K3O9PbTa2 (space group No. 164) by LDA => density of states within about 0.4 eV of the Fermi energy 0.429 states/eV per atom